DFT results

formula  functional  energy relative to the initial configuration [eV]
Si: silicon with 2 P added and 3 Si removed, structure 936be2  Ours   (PBEsol)  1.14